WN (P63/mmc), -1.5% biaxial strain in the (0001) plane by PBE -> DOS near EF (about ±0.2 eV) 0.318 states/eV per atom, E_strained − E_unstrained 12.45 meV atom⁻¹, ⟨σ∥⟩ (tension positive) -12.50 GPa